Relaxed structures from a DFT study of a Ge dangling bond (backed by three Ge) near the interface of GeO2 on Ge(111)

They can include metastable forms and reference structures, such as a clean host or a free molecule. Learned potentials proposed many of the starting structures, and made any amorphous part.

A periodic cell (Ge119H3O64, charge -1), relaxed in r2SCAN:
186
Lattice="12.0419 0 0 -2.007 10.4286 0 0.332 0.7601 27.855" pbc="T T T"
Ge 4.106 7.27 0.35
Ge 4.246 0.206 0.832
Ge 6.185 3.743 0.841
Ge 11.916 0.301 1.013
Ge 2.1 3.67 0.963
Ge 0.019 7.137 0.997
Ge 8.092 0.228 1.196
Ge 10.093 3.762 1.166
Ge 8.13 7.26 1.221
Ge 2.208 6.098 1.545
Ge 0.036 9.559 1.467
Ge 4.156 2.537 1.629
Ge 5.968 6.117 1.564
Ge 0.079 2.588 1.833
Ge 4.09 9.335 1.753
Ge 8.077 2.579 1.858
Ge 10.099 6.058 1.98
Ge 8.062 9.53 2.047
Ge 0.078 9.537 4.045
Ge 4.13 2.549 4.121
Ge 2.085 6.031 4.053
Ge 6.095 6.027 4.077
Ge 4.096 9.507 4.202
Ge 0.09 2.572 4.27
Ge 8.09 2.594 4.294
Ge 10.118 6.027 4.389
Ge 8.101 9.515 4.435
Ge 4.081 4.88 4.93
Ge 2.06 8.341 4.949
Ge 2.112 1.394 4.987
Ge 6.088 1.39 5.042
Ge 10.104 1.439 5.099
Ge 0.131 4.888 5.062
Ge 8.045 4.913 5.089
Ge 6.056 8.3 5.058
Ge 10.157 8.375 5.093
Ge 4.081 4.867 7.402
Ge 2.069 8.342 7.441
Ge 2.106 1.394 7.468
Ge 6.101 1.409 7.492
Ge 10.107 1.434 7.53
Ge 0.114 4.868 7.506
Ge 8.063 4.898 7.54
Ge 6.075 8.318 7.508
Ge 10.135 8.361 7.553
Ge 4.103 0.232 8.284
Ge 12.114 0.267 8.313
Ge 2.116 3.709 8.326
Ge 6.04 3.726 8.322
Ge 10.102 3.764 8.302
Ge 0.092 7.172 8.332
Ge 4.055 7.154 8.297
Ge 6.093 10.65 8.29
Ge 8.084 7.209 8.372
Ge 10.097 3.77 10.739
Ge 2.124 10.663 10.736
Ge 6.109 10.652 10.738
Ge 2.13 3.718 10.806
Ge 6.029 3.721 10.783
Ge 4.072 7.137 10.769
Ge 0.09 7.158 10.778
Ge 10.106 10.707 10.762
Ge 8.068 7.201 10.852
Ge 8.067 2.571 11.449
Ge 0.09 9.51 11.441
Ge 0.064 2.622 11.535
Ge 4.11 9.454 11.537
Ge 10.096 6.064 11.639
Ge 8.107 9.538 11.645
Ge 4.081 2.497 11.719
Ge 2.078 6.024 11.706
Ge 6.042 6.006 11.709
Ge 0.096 9.485 13.835
Ge 8.076 2.599 13.85
Ge 0.063 2.649 13.97
Ge 4.162 9.425 13.979
Ge 10.06 6.049 14.104
Ge 8.127 9.549 14.131
Ge 4.074 2.425 14.249
Ge 6.018 5.942 14.222
Ge 2.034 6.055 14.214
Ge 10.064 1.524 14.682
Ge 1.913 1.29 14.752
Ge 6.228 1.283 14.759
Ge 8.081 4.817 14.827
Ge 10.19 8.402 14.792
Ge 2.077 8.468 14.805
Ge 6.161 8.299 14.906
Ge -0.013 4.909 14.963
Ge 3.946 4.732 15.053
O 6.871 0.741 16.35
H 8.246 4.637 16.331
O 1.276 1.07 16.422
O 9.9 2.121 16.366
O 10.628 8.577 16.538
O 1.96 8.978 16.54
O 6.503 8.303 16.683
O 3.761 4.338 16.789
O 4.029 7.288 17.259
Ge 0.22 5.228 17.418
Ge -1.277 10.115 17.356
O 1.455 6.462 17.571
O 6.261 5.632 17.691
Ge 5.67 7.276 17.826
Ge 2.451 7.845 17.787
Ge 10.164 1.47 17.949
O 9.14 10.454 17.937
Ge 6.988 1.268 17.994
O 6.331 2.887 17.995
O 1.162 3.896 18.13
Ge 2.903 3.865 18.217
O 10.929 5.843 18.382
O 3.275 2.186 18.558
O -0.1 9.988 18.643
O 8.597 1.157 18.657
O 10.996 2.729 18.826
Ge 6.804 4.369 18.768
O 8.541 4.4 18.891
O 4.034 10.546 18.871
O 8.583 7.204 19.301
Ge 9.544 5.737 19.42
O 2.47 8.361 19.446
Ge 2.484 0.963 19.535
O 3.493 4.887 19.525
O 5.832 7.808 19.476
Ge 3.098 9.844 20.142
Ge 7.37 7.944 20.327
Ge 11.774 2.55 20.386
O 6.153 4.379 20.391
O 7.707 9.644 20.397
O 1.118 1.506 20.458
O 1.745 10.846 20.601
Ge 4.496 4.612 20.922
O 0.292 4.069 21.008
O 9.947 5.551 21.096
O 10.464 1.901 21.349
O 4.069 9.578 21.55
O 0.439 6.746 21.701
Ge 7.927 10.719 21.749
O 3.944 3.248 21.864
Ge -0.567 5.304 21.921
O 4.535 6.038 21.916
O 7.242 7.113 21.864
O 0.225 9.525 22.598
O 9.268 10.007 22.618
O 6.43 10.809 22.628
Ge 5.883 6.637 22.865
Ge 0.81 7.909 22.939
Ge 3.901 9.029 23.205
O 2.512 7.97 23.278
O 2.073 1.822 23.39
H 11.218 4.922 23.354
Ge 3.379 2.978 23.492
H 6.593 11.067 23.549
O 5.263 8.046 23.68
O 6.363 5.387 24.023
Ge 0.049 10.604 23.969
O 2.75 4.457 24.181
O -0.121 7.453 24.349
Ge 9.181 9.805 24.334
O 3.984 10.344 24.359
O 8.767 8.139 24.545
O 4.642 2.398 24.565
O -1.326 10.283 24.971
O 7.977 10.894 24.975
O 1.312 10.317 25.143
Ge 4.803 0.795 25.296
O 9.944 3.112 25.767
Ge 2.911 5.064 25.815
Ge 6.178 5.463 25.781
O -0.147 5.105 25.919
O 9.229 5.779 25.872
O 2.142 6.628 25.915
Ge 0.407 6.762 25.85
Ge 8.492 7.34 26.058
O 4.518 5.52 26.262
O 6.784 7.034 26.26
Ge 10.101 1.487 26.396
Ge 10.334 4.612 26.602
O 6.843 4.278 26.898
O 5.18 0.972 26.968
O 2.352 3.976 27.053
O -0.161 7.787 27.119
O 11.653 1.338 27.188
O 8.682 0.997 27.275
O 8.918 8.403 27.355

A periodic cell (Ge119H3O64, charge +1), relaxed in r2SCAN:
186
Lattice="12.0419 0 0 -2.007 10.4286 0 0.332 0.7601 27.855" pbc="T T T"
Ge 4.191 0.198 0.749
Ge 6.186 3.641 0.79
Ge 2.1 3.579 0.917
Ge 11.919 0.301 0.961
Ge -0.038 7.166 0.956
Ge 10.106 3.743 1.108
Ge 8.176 0.232 1.16
Ge 4.124 7.154 1.203
Ge 8.213 7.289 1.209
Ge 0.023 9.559 1.476
Ge 4.159 2.505 1.63
Ge 2.036 5.973 1.577
Ge 6.178 5.975 1.625
Ge 0.066 2.568 1.825
Ge 8.106 2.567 1.847
Ge 4.096 9.505 1.771
Ge 10.114 6.009 1.986
Ge 8.104 9.53 2.06
Ge 4.133 2.524 4.122
Ge 2.101 6.022 4.122
Ge 0.079 9.532 4.051
Ge 6.112 6.011 4.161
Ge 0.104 2.553 4.26
Ge 8.109 2.573 4.283
Ge 4.108 9.484 4.258
Ge 10.132 6.018 4.391
Ge 8.129 9.514 4.444
Ge 2.117 1.382 5.001
Ge 6.103 1.395 5.046
Ge 4.094 4.848 4.953
Ge 2.053 8.34 4.971
Ge 10.121 1.434 5.109
Ge 0.123 4.86 5.076
Ge 8.083 4.876 5.111
Ge 6.09 8.3 5.077
Ge 10.171 8.363 5.108
Ge 4.09 4.856 7.428
Ge 2.115 1.384 7.481
Ge 6.112 1.393 7.501
Ge 10.121 1.425 7.538
Ge 0.134 4.862 7.523
Ge 2.081 8.335 7.468
Ge 6.087 8.311 7.531
Ge 8.077 4.888 7.56
Ge 10.148 8.351 7.566
Ge 4.112 0.227 8.295
Ge 12.124 0.257 8.324
Ge 2.126 3.696 8.342
Ge 6.054 3.713 8.33
Ge 10.119 3.751 8.307
Ge 4.068 7.146 8.311
Ge 0.101 7.164 8.345
Ge 6.108 10.647 8.297
Ge 8.1 7.199 8.385
Ge 10.11 3.768 10.745
Ge 6.121 10.647 10.744
Ge 2.134 10.657 10.747
Ge 2.14 3.714 10.821
Ge 6.038 3.713 10.791
Ge 4.078 7.132 10.783
Ge 0.101 7.152 10.792
Ge 10.113 10.697 10.771
Ge 8.078 7.195 10.866
Ge 8.079 2.565 11.446
Ge 0.099 9.505 11.444
Ge 0.074 2.614 11.536
Ge 4.122 9.453 11.538
Ge 10.106 6.058 11.647
Ge 4.091 2.49 11.727
Ge 2.085 6.019 11.72
Ge 6.05 6 11.713
Ge 8.114 9.532 11.656
Ge 8.082 2.598 13.844
Ge 0.098 9.481 13.836
Ge 0.065 2.642 13.968
Ge 4.17 9.426 13.977
Ge 10.066 6.042 14.112
Ge 8.129 9.543 14.145
Ge 6.022 5.934 14.224
Ge 2.025 6.056 14.229
Ge 4.078 2.424 14.254
Ge 1.917 1.286 14.75
Ge 10.066 1.521 14.682
Ge 6.236 1.284 14.756
Ge 8.085 4.811 14.822
Ge 10.195 8.397 14.792
Ge 2.085 8.475 14.797
Ge 6.159 8.291 14.908
Ge 3.943 4.733 15.047
Ge -0.015 4.891 14.969
O 6.905 0.775 16.339
H 8.248 4.627 16.325
O 1.272 1.073 16.413
O 9.91 2.137 16.355
O 10.633 8.581 16.531
O 2.018 9.021 16.518
O 6.473 8.289 16.682
O 3.757 4.319 16.77
O 4.006 7.23 17.251
Ge 0.212 5.231 17.419
O 1.38 6.536 17.421
Ge -1.286 10.119 17.352
O 6.259 5.605 17.67
Ge 5.647 7.241 17.818
Ge 2.442 7.847 17.756
Ge 10.167 1.485 17.941
O 9.126 10.456 17.912
Ge 6.989 1.265 18
O 6.289 2.864 18.056
Ge 2.923 3.86 18.217
O 1.185 3.953 18.171
O 10.931 5.85 18.388
O 3.268 2.176 18.537
O -0.114 9.992 18.641
O 8.601 1.192 18.657
O 11.028 2.731 18.809
Ge 6.806 4.362 18.771
O 4.063 10.489 18.835
O 8.545 4.385 18.858
O 8.56 7.185 19.286
Ge 9.533 5.727 19.405
O 2.443 8.345 19.419
Ge 2.485 0.962 19.529
O 3.531 4.889 19.511
O 5.805 7.763 19.471
Ge 3.097 9.823 20.103
Ge 7.349 7.936 20.302
O 7.674 9.641 20.334
Ge 11.788 2.556 20.379
O 6.184 4.43 20.407
O 1.141 1.524 20.472
O 1.764 10.843 20.577
Ge 4.519 4.632 20.919
O 0.291 4.075 21.018
O 9.926 5.542 21.084
O 10.473 1.894 21.33
O 4.063 9.53 21.513
O 0.409 6.774 21.677
Ge 7.901 10.715 21.681
O 3.961 3.266 21.867
Ge -0.584 5.317 21.902
O 4.524 6.047 21.932
O 7.228 7.163 21.875
O 0.214 9.568 22.579
O 9.225 9.962 22.555
O 6.402 10.806 22.56
Ge 5.868 6.676 22.859
Ge 0.784 7.942 22.902
Ge 3.876 9.035 23.174
H 11.212 4.957 23.343
O 2.474 7.995 23.301
O 2.058 1.875 23.407
H 8.552 0.712 23.457
Ge 3.377 3.02 23.485
O 5.224 8.059 23.704
Ge 0.023 10.643 23.949
O 6.351 5.451 24.056
O 2.785 4.523 24.174
O -0.143 7.49 24.328
Ge 9.152 9.799 24.267
O 3.946 10.379 24.302
O 8.722 8.142 24.538
O 4.615 2.446 24.6
O -1.368 10.297 24.922
O 7.958 10.897 24.926
Ge 4.775 0.815 25.25
O 1.266 10.363 25.153
O 9.93 3.118 25.732
Ge 2.921 5.114 25.806
Ge 6.142 5.524 25.796
Ge 0.392 6.787 25.809
O -0.154 5.126 25.888
O 9.192 5.79 25.894
O 2.121 6.659 25.97
Ge 8.475 7.362 26.055
Ge 10.109 1.486 26.331
O 4.496 5.615 26.338
O 6.777 7.058 26.364
Ge 10.33 4.619 26.549
O 5.194 0.914 26.936
O 6.804 4.277 26.862
O 2.359 3.975 27.011
O -0.196 7.789 27.098
O 8.706 0.989 27.248
O 11.652 1.356 27.154
O 8.94 8.424 27.349

A periodic cell (Ge119H3O64, net moment 1 μB), relaxed in r2SCAN:
186
Lattice="12.0419 0 0 -2.007 10.4286 0 0.332 0.7601 27.855" pbc="T T T"
Ge 4.215 0.207 0.785
Ge 6.189 3.686 0.815
Ge 4.119 7.198 0.813
Ge 2.098 3.618 0.939
Ge 11.919 0.298 0.987
Ge -0.014 7.152 0.975
Ge 10.102 3.75 1.138
Ge 8.141 0.233 1.176
Ge 8.179 7.274 1.217
Ge 0.031 9.558 1.474
Ge 4.159 2.522 1.632
Ge 2.096 6.019 1.578
Ge 6.1 6.028 1.619
Ge 0.072 2.574 1.833
Ge 4.093 9.449 1.769
Ge 8.095 2.572 1.857
Ge 10.109 6.03 1.988
Ge 8.085 9.528 2.055
Ge 4.133 2.534 4.124
Ge 2.088 6.021 4.092
Ge 6.11 6.012 4.128
Ge 0.08 9.532 4.051
Ge 4.103 9.494 4.23
Ge 0.097 2.561 4.269
Ge 8.1 2.582 4.294
Ge 10.126 6.019 4.395
Ge 8.116 9.513 4.441
Ge 4.087 4.862 4.941
Ge 2.115 1.386 4.996
Ge 6.096 1.389 5.049
Ge 2.058 8.337 4.96
Ge 10.114 1.434 5.108
Ge 0.127 4.87 5.077
Ge 8.067 4.891 5.11
Ge 6.074 8.297 5.067
Ge 10.165 8.367 5.102
Ge 4.085 4.86 7.415
Ge 2.111 1.387 7.477
Ge 6.107 1.4 7.5
Ge 10.114 1.428 7.538
Ge 0.122 4.861 7.52
Ge 2.076 8.336 7.454
Ge 6.081 8.312 7.519
Ge 8.073 4.889 7.557
Ge 10.142 8.354 7.562
Ge 4.108 0.227 8.291
Ge 12.119 0.26 8.32
Ge 2.122 3.701 8.336
Ge 6.047 3.718 8.329
Ge 10.111 3.755 8.313
Ge 4.061 7.148 8.305
Ge 0.097 7.166 8.34
Ge 6.1 10.646 8.296
Ge 8.091 7.202 8.381
Ge 10.104 3.766 10.748
Ge 6.115 10.648 10.744
Ge 2.129 10.658 10.743
Ge 2.135 3.714 10.815
Ge 6.033 3.716 10.79
Ge 4.075 7.133 10.777
Ge 0.095 7.154 10.786
Ge 10.11 10.701 10.768
Ge 8.073 7.197 10.861
Ge 8.073 2.567 11.45
Ge 0.094 9.506 11.444
Ge 0.069 2.617 11.539
Ge 4.116 9.452 11.54
Ge 10.101 6.06 11.644
Ge 4.085 2.492 11.725
Ge 2.081 6.02 11.714
Ge 6.046 6.002 11.713
Ge 8.111 9.534 11.652
Ge 8.078 2.597 13.85
Ge 0.096 9.482 13.837
Ge 0.065 2.645 13.972
Ge 4.165 9.425 13.981
Ge 10.062 6.046 14.11
Ge 8.128 9.546 14.139
Ge 6.019 5.938 14.224
Ge 2.029 6.054 14.222
Ge 4.076 2.423 14.254
Ge 10.065 1.522 14.683
Ge 1.915 1.287 14.752
Ge 6.231 1.283 14.758
Ge 8.082 4.814 14.826
Ge 10.192 8.4 14.794
Ge 2.079 8.469 14.802
Ge 6.16 8.296 14.907
Ge -0.015 4.9 14.967
Ge 3.944 4.732 15.052
O 6.886 0.756 16.346
H 8.245 4.632 16.33
O 1.277 1.071 16.42
O 9.905 2.13 16.362
O 10.63 8.579 16.537
O 1.977 8.993 16.531
O 6.494 8.297 16.682
O 3.759 4.332 16.783
O 4.021 7.271 17.251
Ge 0.215 5.226 17.42
Ge -1.281 10.117 17.356
O 1.433 6.482 17.509
O 6.259 5.622 17.681
Ge 5.661 7.263 17.821
Ge 2.446 7.845 17.773
Ge 10.164 1.477 17.947
O 9.134 10.456 17.927
Ge 6.987 1.268 17.997
O 6.31 2.879 18.023
O 1.169 3.913 18.146
Ge 2.91 3.863 18.217
O 10.932 5.849 18.388
O 3.275 2.183 18.55
O -0.108 9.991 18.645
O 8.598 1.174 18.658
O 11.006 2.731 18.822
Ge 6.804 4.368 18.769
O 8.542 4.395 18.875
O 4.045 10.522 18.853
O 8.572 7.197 19.295
Ge 9.538 5.734 19.413
O 2.456 8.354 19.433
Ge 2.485 0.965 19.533
O 3.504 4.89 19.52
O 5.819 7.789 19.474
Ge 3.096 9.835 20.122
Ge 7.359 7.943 20.316
Ge 11.78 2.555 20.385
O 6.164 4.407 20.398
O 7.69 9.646 20.366
O 1.131 1.519 20.466
O 1.753 10.846 20.591
Ge 4.503 4.626 20.92
O 0.291 4.076 21.012
O 9.935 5.548 21.091
O 10.472 1.899 21.347
O 4.067 9.557 21.53
O 0.421 6.765 21.688
Ge 7.915 10.718 21.717
O 3.949 3.262 21.868
Ge -0.576 5.314 21.911
O 4.527 6.046 21.924
O 7.233 7.142 21.872
O 0.216 9.552 22.587
O 9.246 9.979 22.586
O 6.417 10.808 22.597
Ge 5.873 6.66 22.863
Ge 0.795 7.931 22.919
Ge 3.888 9.037 23.188
H 11.216 4.943 23.349
O 2.491 7.988 23.289
O 2.062 1.856 23.402
H 8.579 0.672 23.507
Ge 3.375 3.006 23.491
O 5.241 8.056 23.694
O 6.352 5.425 24.044
Ge 0.033 10.629 23.958
O 2.768 4.499 24.18
O -0.133 7.476 24.337
Ge 9.166 9.8 24.3
O 3.964 10.367 24.328
O 8.744 8.138 24.544
O 4.625 2.429 24.586
O -1.348 10.292 24.947
O 7.968 10.894 24.951
O 1.288 10.345 25.146
Ge 4.787 0.81 25.27
O 9.944 3.116 25.746
Ge 2.914 5.096 25.814
Ge 6.154 5.5 25.793
Ge 0.397 6.781 25.83
O -0.152 5.122 25.905
O 9.205 5.783 25.889
O 2.129 6.651 25.95
Ge 8.481 7.352 26.06
O 4.503 5.581 26.309
O 6.777 7.052 26.32
Ge 10.11 1.488 26.361
Ge 10.333 4.616 26.576
O 5.188 0.939 26.95
O 6.818 4.278 26.878
O 2.355 3.976 27.03
O -0.184 7.795 27.107
O 11.655 1.348 27.171
O 8.697 1 27.26
O 8.931 8.414 27.354

A periodic cell (Ge119H3O64, charge +1), relaxed in HSE06:
186
Lattice="12.0419 0 0 -2.007 10.4286 0 0.332 0.7601 27.855" pbc="T T T"
Ge 4.182 0.192 0.762
Ge 6.184 3.634 0.791
Ge 2.1 3.574 0.926
Ge 11.918 0.297 0.965
Ge -0.037 7.168 0.965
Ge 10.105 3.739 1.108
Ge 8.18 0.232 1.164
Ge 8.218 7.283 1.219
Ge 4.125 7.147 1.265
Ge 0.02 9.559 1.494
Ge 4.161 2.501 1.641
Ge 2.026 5.964 1.595
Ge 6.19 5.963 1.64
Ge 0.065 2.565 1.829
Ge 4.097 9.514 1.78
Ge 8.107 2.566 1.854
Ge 10.119 6.003 1.993
Ge 8.105 9.526 2.067
Ge 4.135 2.522 4.128
Ge 2.103 6.021 4.13
Ge 0.079 9.531 4.059
Ge 6.114 6.008 4.168
Ge 0.106 2.55 4.263
Ge 8.11 2.573 4.288
Ge 4.109 9.483 4.263
Ge 10.137 6.016 4.398
Ge 8.13 9.512 4.451
Ge 2.119 1.381 5.005
Ge 4.096 4.845 4.958
Ge 2.053 8.34 4.975
Ge 6.105 1.394 5.05
Ge 10.123 1.433 5.11
Ge 0.127 4.855 5.08
Ge 8.087 4.875 5.116
Ge 6.092 8.298 5.079
Ge 10.174 8.361 5.112
Ge 4.092 4.854 7.428
Ge 2.116 1.382 7.483
Ge 6.115 1.391 7.501
Ge 10.124 1.424 7.537
Ge 0.137 4.857 7.523
Ge 2.083 8.332 7.467
Ge 6.089 8.308 7.531
Ge 8.079 4.885 7.562
Ge 10.15 8.348 7.568
Ge 12.127 0.255 8.323
Ge 2.13 3.694 8.342
Ge 6.056 3.711 8.329
Ge 10.121 3.75 8.306
Ge 4.069 7.143 8.307
Ge 0.104 7.16 8.342
Ge 6.112 10.645 8.292
Ge 2.108 10.654 8.292
Ge 8.102 7.197 8.383
Ge 10.113 3.764 10.742
Ge 6.127 10.646 10.736
Ge 2.138 10.655 10.741
Ge 2.145 3.712 10.818
Ge 6.039 3.709 10.788
Ge 0.105 7.146 10.786
Ge 4.082 7.13 10.775
Ge 10.117 10.695 10.77
Ge 8.08 7.191 10.86
Ge 8.082 2.563 11.439
Ge 0.104 9.499 11.433
Ge 0.078 2.613 11.53
Ge 4.129 9.452 11.521
Ge 10.109 6.055 11.637
Ge 8.117 9.528 11.649
Ge 4.093 2.487 11.722
Ge 2.09 6.018 11.713
Ge 6.053 5.996 11.704
Ge 8.083 2.594 13.839
Ge 0.105 9.473 13.825
Ge 0.072 2.646 13.96
Ge 4.18 9.428 13.955
Ge 10.07 6.038 14.098
Ge 8.13 9.539 14.133
Ge 4.078 2.415 14.244
Ge 6.022 5.927 14.212
Ge 2.033 6.059 14.218
Ge 1.917 1.277 14.737
Ge 6.235 1.282 14.748
Ge 10.074 1.52 14.667
Ge 8.089 4.81 14.813
Ge 10.197 8.392 14.774
Ge 2.102 8.479 14.785
Ge 6.157 8.284 14.893
Ge 3.943 4.725 15.039
Ge -0.007 4.898 14.96
O 6.867 0.786 16.342
O 9.93 2.129 16.338
H 8.244 4.634 16.318
O 1.275 1.045 16.39
O 10.62 8.581 16.509
O 2.09 9.041 16.495
O 6.43 8.278 16.666
O 3.733 4.312 16.757
O 3.987 7.183 17.297
Ge -1.299 10.108 17.335
Ge 0.214 5.276 17.401
O 1.302 6.638 17.392
O 6.265 5.609 17.689
Ge 2.443 7.87 17.747
Ge 5.638 7.234 17.817
Ge 10.174 1.481 17.922
O 9.116 10.449 17.879
Ge 6.989 1.274 17.995
O 6.308 2.874 18.056
Ge 2.919 3.859 18.211
O 1.191 4.031 18.175
O 10.9 5.842 18.342
O 3.212 2.169 18.506
O 8.607 1.206 18.624
O -0.146 9.997 18.635
O 11.052 2.698 18.803
Ge 6.813 4.364 18.779
O 8.544 4.416 18.875
O 4.08 10.529 18.875
O 8.575 7.218 19.296
Ge 9.536 5.757 19.396
O 2.448 8.382 19.401
Ge 2.461 0.958 19.518
O 3.543 4.843 19.523
O 5.82 7.772 19.457
Ge 3.091 9.848 20.107
Ge 7.35 7.952 20.298
Ge 11.78 2.551 20.383
O 6.186 4.407 20.407
O 7.643 9.656 20.355
O 1.136 1.531 20.47
O 1.747 10.857 20.553
Ge 4.531 4.606 20.927
O 0.27 4.067 21.025
O 9.944 5.576 21.066
O 10.469 1.897 21.331
O 4.026 9.558 21.532
O 0.419 6.766 21.692
Ge 7.875 10.734 21.692
O 3.988 3.255 21.89
Ge -0.587 5.321 21.898
O 4.543 6.02 21.933
O 7.221 7.159 21.857
O 0.215 9.557 22.59
O 9.181 9.964 22.565
O 6.388 10.865 22.575
Ge 5.877 6.668 22.85
Ge 0.789 7.937 22.907
Ge 3.874 9.03 23.179
H 11.192 4.96 23.337
O 2.474 7.996 23.3
O 2.072 1.867 23.41
H 8.552 0.74 23.477
Ge 3.389 3.004 23.495
O 5.229 8.055 23.674
Ge 0.021 10.64 23.946
O 6.361 5.466 24.064
O 2.798 4.495 24.195
O -0.127 7.486 24.334
Ge 9.142 9.802 24.271
O 3.94 10.343 24.336
O 4.623 2.414 24.598
O 8.734 8.147 24.56
O -1.378 10.31 24.902
O 7.956 10.892 24.943
O 1.261 10.361 25.145
Ge 4.771 0.795 25.261
O 9.948 3.117 25.742
Ge 2.925 5.11 25.811
Ge 6.143 5.527 25.797
Ge 0.4 6.793 25.816
O -0.162 5.144 25.903
O 9.182 5.785 25.916
O 2.122 6.646 25.967
Ge 8.473 7.357 26.063
Ge 10.113 1.487 26.336
O 4.498 5.616 26.325
O 6.78 7.054 26.368
Ge 10.33 4.621 26.548
O 5.159 0.9 26.949
O 6.788 4.283 26.868
O 2.367 3.987 27.024
O -0.164 7.797 27.107
O 11.645 1.339 27.164
O 8.713 1.011 27.259
O 8.944 8.396 27.364

A periodic cell (Ge119H3O64, net moment 1 μB), relaxed in HSE06:
186
Lattice="12.0419 0 0 -2.007 10.4286 0 0.332 0.7601 27.855" pbc="T T T"
Ge 4.21 0.2 0.798
Ge 6.189 3.681 0.818
Ge 4.122 7.191 0.832
Ge 2.1 3.616 0.947
Ge 11.919 0.292 0.99
Ge -0.009 7.151 0.985
Ge 10.102 3.747 1.138
Ge 8.144 0.232 1.179
Ge 8.182 7.264 1.227
Ge 0.03 9.556 1.489
Ge 4.16 2.518 1.64
Ge 2.096 6.013 1.595
Ge 6.106 6.019 1.631
Ge 0.072 2.569 1.834
Ge 4.096 9.448 1.775
Ge 8.097 2.57 1.862
Ge 10.115 6.024 1.996
Ge 8.086 9.522 2.059
Ge 4.135 2.53 4.128
Ge 2.091 6.018 4.1
Ge 6.113 6.008 4.133
Ge 0.081 9.529 4.056
Ge 4.105 9.492 4.233
Ge 0.1 2.556 4.269
Ge 8.102 2.579 4.297
Ge 10.131 6.015 4.401
Ge 8.118 9.509 4.446
Ge 4.09 4.858 4.944
Ge 2.117 1.383 4.998
Ge 6.099 1.387 5.049
Ge 2.06 8.336 4.961
Ge 10.117 1.432 5.106
Ge 0.131 4.865 5.078
Ge 8.07 4.888 5.112
Ge 6.076 8.294 5.067
Ge 10.168 8.364 5.104
Ge 4.088 4.857 7.413
Ge 2.113 1.385 7.476
Ge 6.11 1.398 7.497
Ge 10.119 1.426 7.534
Ge 0.126 4.856 7.519
Ge 2.078 8.333 7.451
Ge 6.084 8.309 7.517
Ge 8.075 4.886 7.556
Ge 10.145 8.351 7.561
Ge 12.123 0.257 8.318
Ge 2.126 3.698 8.334
Ge 6.049 3.715 8.325
Ge 10.114 3.751 8.308
Ge 4.064 7.145 8.299
Ge 0.101 7.162 8.334
Ge 6.106 10.644 8.287
Ge 2.104 10.653 8.285
Ge 8.095 7.2 8.376
Ge 10.107 3.763 10.741
Ge 6.122 10.648 10.731
Ge 2.133 10.656 10.735
Ge 2.141 3.713 10.809
Ge 6.035 3.712 10.783
Ge 0.1 7.149 10.778
Ge 4.079 7.131 10.767
Ge 10.114 10.698 10.765
Ge 8.075 7.194 10.852
Ge 8.076 2.564 11.441
Ge 0.1 9.501 11.433
Ge 0.075 2.616 11.529
Ge 4.124 9.452 11.518
Ge 10.105 6.057 11.633
Ge 8.114 9.53 11.644
Ge 4.088 2.489 11.717
Ge 2.087 6.02 11.706
Ge 6.049 5.999 11.701
Ge 8.08 2.594 13.842
Ge 0.105 9.475 13.825
Ge 0.071 2.648 13.96
Ge 4.178 9.429 13.953
Ge 10.067 6.042 14.094
Ge 8.129 9.541 14.127
Ge 4.076 2.415 14.24
Ge 6.02 5.93 14.208
Ge 2.035 6.06 14.211
Ge 1.915 1.279 14.739
Ge 10.073 1.521 14.667
Ge 6.232 1.282 14.75
Ge 8.087 4.813 14.814
Ge 10.195 8.395 14.775
Ge 2.101 8.478 14.788
Ge 6.157 8.287 14.892
Ge 3.943 4.725 15.039
Ge -0.008 4.904 14.956
O 6.855 0.774 16.348
O 9.929 2.123 16.343
H 8.243 4.64 16.321
O 1.274 1.047 16.396
O 10.616 8.581 16.513
O 2.081 9.035 16.503
O 6.436 8.284 16.668
O 3.736 4.323 16.763
O 3.994 7.195 17.306
Ge -1.296 10.109 17.337
Ge 0.214 5.276 17.399
O 1.312 6.628 17.437
O 6.269 5.618 17.701
Ge 5.645 7.244 17.822
Ge 2.446 7.872 17.759
Ge 10.173 1.478 17.927
O 9.123 10.451 17.896
Ge 6.989 1.275 17.994
O 6.322 2.882 18.039
Ge 2.915 3.862 18.211
O 1.186 4.016 18.162
O 10.895 5.837 18.341
O 3.216 2.173 18.512
O 8.606 1.195 18.625
O -0.138 9.996 18.634
O 11.04 2.702 18.81
Ge 6.813 4.366 18.784
O 8.541 4.42 18.896
O 4.074 10.549 18.891
O 8.584 7.226 19.305
Ge 9.54 5.761 19.407
O 2.457 8.389 19.412
Ge 2.462 0.96 19.519
O 3.533 4.845 19.526
O 5.83 7.787 19.461
Ge 3.092 9.856 20.123
Ge 7.357 7.954 20.31
Ge 11.774 2.549 20.387
O 6.173 4.388 20.406
O 7.65 9.657 20.383
O 1.127 1.525 20.462
O 1.742 10.861 20.561
Ge 4.52 4.602 20.931
O 0.27 4.064 21.025
O 9.954 5.582 21.075
O 10.466 1.898 21.337
O 4.028 9.578 21.547
O 0.433 6.753 21.705
Ge 7.884 10.735 21.721
O 3.973 3.252 21.888
Ge -0.579 5.316 21.91
O 4.546 6.021 21.929
O 7.226 7.137 21.853
O 0.221 9.539 22.595
O 9.196 9.977 22.59
O 6.399 10.872 22.606
Ge 5.883 6.653 22.856
Ge 0.8 7.923 22.925
Ge 3.885 9.03 23.193
H 11.196 4.947 23.346
O 2.492 7.987 23.29
O 2.075 1.845 23.399
H 8.574 0.715 23.517
Ge 3.385 2.989 23.499
O 5.247 8.055 23.663
Ge 0.031 10.625 23.952
O 6.365 5.44 24.052
O 2.776 4.469 24.199
O -0.118 7.472 24.344
Ge 9.153 9.802 24.3
O 3.953 10.333 24.357
O 4.631 2.397 24.58
O 8.754 8.144 24.565
O -1.36 10.303 24.919
O 7.965 10.892 24.962
O 1.28 10.343 25.137
Ge 4.781 0.791 25.28
O 9.96 3.114 25.758
Ge 2.918 5.091 25.817
Ge 6.157 5.504 25.795
Ge 0.404 6.784 25.836
O -0.161 5.137 25.915
O 9.195 5.777 25.908
O 2.13 6.637 25.942
Ge 8.48 7.346 26.067
O 4.505 5.581 26.288
O 6.781 7.048 26.322
Ge 10.113 1.487 26.365
Ge 10.333 4.618 26.576
O 6.802 4.285 26.886
O 5.152 0.926 26.96
O 2.363 3.989 27.043
O -0.152 7.796 27.118
O 11.649 1.326 27.18
O 8.705 1.016 27.27
O 8.937 8.384 27.369
